{"compound": "(100) Al5P4As surface", "space_group": "I-4", "system": "4.4-Å-thick slab", "method": "HSE06@PBE", "computed band-gap energy [eV]": 0.7}
{"compound": "(110) Sr2HfSiO6 surface", "space_group": "Fm-3m", "system": "5.5-Å-thick slab", "method": "r²SCAN+D3(BJ)", "computed band-gap energy [eV]": 2.0}